Computed values

Task: estimate the DFT-PBEsol result for the (001) Ca2Pd6Ga surface (C2/m) (5.9 Å film).
Answer: surface formation energy 1.10 J/m2